SrPt3Tl2 (P6/mmm) | HSEsol+SOC | calculated E$_g$ 0.00 eV
W$_5$Cu (Cmmm) | DFT-HSE06 | calculated E$_g$ 0.00 eV
ZnHOF (R3m), starting from the monoclinic Cm structure | DFT-PBEsol | E$_f$ -1.67 eV atom⁻¹
Ta3WCo2 (Fmm2), +0.75% biaxial strain in the (001) plane | DFT-r2SCAN | minimum optical phonon frequency ω$_{min}$ at the Γ point (imaginary modes negative) 87.09 cm^-1
Ta$_4$SiC$_2$As (P-6m2) | DFT-r2SCAN | ρ$_{ab}$ (phonon-limited, 300 K) 20.72 μΩ·cm | phonon-limited resistivity along the c axis at room temperature 16.25 μΩ·cm | electron-phonon coupling strength λ 0.319 | electronic MFP λ$_e$ (T = 300 K) 10.62 nm
CdHgZn2S4 (R3m), -3% uniaxial strain along [11-20] | DFT (LDA) | V/N 21.3 Å³/atom
NbRu$_3$ (P6$_3$/mmc), same cell size and shape as VRu$_3$ | DFT-HSE06 (remark: without LO-TO splitting) | ω$_{max}$(Γ) 279 cm^-1
In2AlNSb2 (P3m1) | rSCAN | E$_f$ -0.04 eV atom⁻¹
C$_6$N$_6$O$_3$ (P6$_3$/m) | rVV10 | minimum optical phonon frequency ω$_{min}$ at the Γ point (imaginary modes negative) 61.91 cm^-1
TaRu$_3$ (P6$_3$/mmc) | optB88-vdW | E$_f$ -0.18 eV atom⁻¹
magnetite (iron(II,III) oxide) (Fd-3m) | PBEsol+SOC | N(E) within ~0.4 eV of E$_F$ 1.092 states/eV per atom | largest orbital moment magnitude on any atom 0.057 μ_B
ditungsten nitride (P6$_3$/mmc), (0001) plane strained biaxially by +1.6% | WC (remark: without LO-TO splitting) | ω$_{max}$(Γ) 556 cm^-1
InCoCu2Sn8 (I4/mmm) | DFT-PBEsol | minimum optical phonon frequency ω$_{min}$ at the Γ point (imaginary modes negative) 44.57 cm^-1
CdSnZn$_2$Te$_4$ (C2/m) | DFT-r2SCAN | shortest Sn nearest-neighbour distance 3.087 Å | maximum distance from Sn to its first-shell neighbors 3.096 Å
beta-tungsten trioxide (Pbcn) | DFT-r2SCAN (remark: without LO-TO splitting) | ω$_{max}$(Γ) 1077 cm^-1
LuAu$_4$In (Cmmm) | DFT-r2SCAN | ρ(300 K) 16.6 μΩ·cm
tiemannite (mercury selenide), under uniaxial strain of -0.5% in the [111] direction | r²SCAN+rVV10 | strain energy 0.123 meV/atom | uniaxial stress σ (positive in tension) -0.258 GPa
HfZrMo$_2$N$_4$ (P2/m) | PET-MAD-S 1.6 (machine-learned potential) | V/N 11.1 Å³/atom
W$_6$Al$_2$GaC$_3$ (Cm) | SevenNet-0 (machine-learned potential) | modulus of rigidity (Hill average) 49.97 GPa | isotropic Young's modulus in the Voigt–Reuss–Hill (VRH) scheme 138.2 GPa | highest phonon frequency at q = 0 for the cell used in the calculation 626.2 cm^-1 | E$_{mix}$ (ref. W$_2$GaC and W$_2$AlC, both R3m) -0.857 meV/atom | Poisson's ratio (Hill) 0.383 | polycrystalline longitudinal sound velocity 4.489 km/s
MoNb$_4$N$_5$ (P-6m2) | DFT-r2SCAN | ρ(300 K) 47.9 μΩ·cm
Gd2MnFe2 (Immm), at 5 GPa | DFT-PBEsol | lattice constant a 3.686 Å | unit-cell edge length b 5.026 Å | c 8.788 Å | ρ$_{calc}$ 9.815 g/cc | nearest-neighbor distance averaged over all atoms 2.475 Å | shortest Gd nearest-neighbour distance 2.822 Å
RaSr2Se3 (P-3m1) | PET-MAD-S 1.6 (machine-learned potential) | V/N 33.8 Å³/atom
PtFe$_2$Pd (P4/mmm) | mBEEF (remark: doubtful: the cell and its end members may not have kept one structure) | E$_{mix}$ (ref. PtPd$_3$ and PtFe$_3$, both Pm-3m) -166.1 meV/atom
ZrSn$_2$S$_4$Se$_2$ (Cm), (010) plane strained biaxially by +1.5% | r²SCAN50 | calculated E$_g$ 3.27 eV
Mg$_2$CdZn$_3$Te$_6$ (P3m1), (0001) plane strained biaxially by +2.4% | ωB97X | calculated E$_g$ 5.90 eV
ZrNi$_4$Au (F-43m) | RPA@r²SCAN | E$_f$ -0.43 eV atom⁻¹
magnesium sulfide (R3m) | DFT-r2SCAN (remark: doubtful: two programs disagree under PBEsol) | minimum optical phonon frequency ω$_{min}$ at the Γ point (imaginary modes negative) 79.23 cm^-1
CdLaPt$_2$Al$_2$ (P-3m1) | SevenNet-l3i5 (machine-learned potential) | E$_f$ -0.87 eV atom⁻¹
Y$_6$AlGaCN (F-43m) | DFT-r2SCAN | N(E) within ~0.4 eV of E$_F$ 0.286 states/eV per atom | highest phonon frequency at q = 0 for the cell used in the calculation 491.7 cm^-1 | E$_{mix}$ (ref. Y$_6$AlGaN$_2$ and Y$_6$AlGaC$_2$, both Fm-3m) -12.07 meV/atom
V$_2$Pd$_5$Pt (I4/mmm) | WC (remark: not the ground state) | N(E) within ~0.2 eV of E$_F$ 1.177 states/eV per atom | spin polarization near the Fermi level 86.29 % | largest local magnetic moment (spin contribution) 1.325 μ_B
Y2ZnIn (Amm2) | PET-MAD-S 1.6 (machine-learned potential) | bulk modulus K 59 GPa
Cd$_4$ZnSTe$_4$ (R3m), (11-20) biaxial strain, ε$_∥$ = -1.5%, ε$_⊥$ = 0 | r²SCAN0 | calculated E$_g$ 2.10 eV